{"compound": "Gd2O3", "space_group": "R-3c", "method": "DFT (r2SCAN)", "vib. free energy (50 K) [meV atom⁻¹]": 51, "vib. free energy (100 K) [meV atom⁻¹]": 49, "vib. free energy (200 K) [meV atom⁻¹]": 37, "vib. free energy (298 K) [meV atom⁻¹]": 16, "vib. free energy (600 K) [meV atom⁻¹]": -88, "vib. free energy (1000 K) [meV atom⁻¹]": -282}
{"compound": "delafossite LuAgO2", "method": "DFT (r2SCAN)", "vib. free energy (50 K) [meV atom⁻¹]": 50, "vib. free energy (100 K) [meV atom⁻¹]": 46, "vib. free energy (200 K) [meV atom⁻¹]": 29, "vib. free energy (298 K) [meV atom⁻¹]": 4, "vib. free energy (600 K) [meV atom⁻¹]": -112, "vib. free energy (1000 K) [meV atom⁻¹]": -323}
{"compound": "tetragonal BaNi2As2", "space_group": "I4/mmm", "method": "DFT (r2SCAN)", "vib. free energy (50 K) [meV atom⁻¹]": 25, "vib. free energy (100 K) [meV atom⁻¹]": 20, "vib. free energy (200 K) [meV atom⁻¹]": -4, "vib. free energy (298 K) [meV atom⁻¹]": -39, "vib. free energy (600 K) [meV atom⁻¹]": -191, "vib. free energy (1000 K) [meV atom⁻¹]": -451}
{"compound": "HgCd2Te3", "space_group": "Cmc21", "method": "r²SCAN+rVV10", "vib. free energy (50 K) [meV atom⁻¹]": 15, "vib. free energy (100 K) [meV atom⁻¹]": 5, "vib. free energy (200 K) [meV atom⁻¹]": -30, "vib. free energy (298 K) [meV atom⁻¹]": -76, "vib. free energy (600 K) [meV atom⁻¹]": -262, "vib. free energy (1000 K) [meV atom⁻¹]": -570}
{"compound": "Cd3Te2S", "space_group": "P3m1", "method": "r²SCAN+rVV10", "vib. free energy (50 K) [meV atom⁻¹]": 21, "vib. free energy (100 K) [meV atom⁻¹]": 13, "vib. free energy (200 K) [meV atom⁻¹]": -16, "vib. free energy (298 K) [meV atom⁻¹]": -57, "vib. free energy (600 K) [meV atom⁻¹]": -225, "vib. free energy (1000 K) [meV atom⁻¹]": -508}
{"compound": "Cs3Er2I9", "space_group": "P63/mmc", "method": "r²SCAN+rVV10", "vib. free energy (50 K) [meV atom⁻¹]": 9, "vib. free energy (100 K) [meV atom⁻¹]": -5, "vib. free energy (200 K) [meV atom⁻¹]": -47, "vib. free energy (298 K) [meV atom⁻¹]": -101, "vib. free energy (600 K) [meV atom⁻¹]": -313, "vib. free energy (1000 K) [meV atom⁻¹]": -655}
{"compound": "ganomalite (Ca5Pb9MnSi9O33)", "method": "r²SCAN+U", "vib. free energy (50 K) [meV atom⁻¹]": 72, "vib. free energy (100 K) [meV atom⁻¹]": 69, "vib. free energy (200 K) [meV atom⁻¹]": 56, "vib. free energy (298 K) [meV atom⁻¹]": 37, "vib. free energy (600 K) [meV atom⁻¹]": -59, "vib. free energy (1000 K) [meV atom⁻¹]": -239}
{"compound": "V(SO4)2", "space_group": "C2/m", "method": "r²SCAN+U+rVV10", "vib. free energy (50 K) [meV atom⁻¹]": 96, "vib. free energy (100 K) [meV atom⁻¹]": 94, "vib. free energy (200 K) [meV atom⁻¹]": 86, "vib. free energy (298 K) [meV atom⁻¹]": 72, "vib. free energy (600 K) [meV atom⁻¹]": -2, "vib. free energy (1000 K) [meV atom⁻¹]": -151}
{"compound": "FeTi4(PO4)6", "space_group": "P-1", "method": "r²SCAN+U", "vib. free energy (50 K) [meV atom⁻¹]": 93, "vib. free energy (100 K) [meV atom⁻¹]": 92, "vib. free energy (200 K) [meV atom⁻¹]": 85, "vib. free energy (298 K) [meV atom⁻¹]": 72, "vib. free energy (600 K) [meV atom⁻¹]": 2, "vib. free energy (1000 K) [meV atom⁻¹]": -143}
{"compound": "Ba3AlAs3", "space_group": "Cmce", "method": "r²SCAN+rVV10", "vib. free energy (50 K) [meV atom⁻¹]": 23, "vib. free energy (100 K) [meV atom⁻¹]": 16, "vib. free energy (200 K) [meV atom⁻¹]": -11, "vib. free energy (298 K) [meV atom⁻¹]": -49, "vib. free energy (600 K) [meV atom⁻¹]": -209, "vib. free energy (1000 K) [meV atom⁻¹]": -481}
{"compound": "GaAsO4", "space_group": "I41md", "method": "DFT (r2SCAN)", "vib. free energy (50 K) [meV atom⁻¹]": 80, "vib. free energy (100 K) [meV atom⁻¹]": 80, "vib. free energy (200 K) [meV atom⁻¹]": 74, "vib. free energy (298 K) [meV atom⁻¹]": 62, "vib. free energy (600 K) [meV atom⁻¹]": -8, "vib. free energy (1000 K) [meV atom⁻¹]": -155}
{"compound": "NiPt(BO3)2", "space_group": "R-3", "method": "r²SCAN+U", "vib. free energy (50 K) [meV atom⁻¹]": 104, "vib. free energy (100 K) [meV atom⁻¹]": 104, "vib. free energy (200 K) [meV atom⁻¹]": 98, "vib. free energy (298 K) [meV atom⁻¹]": 88, "vib. free energy (600 K) [meV atom⁻¹]": 27, "vib. free energy (1000 K) [meV atom⁻¹]": -104}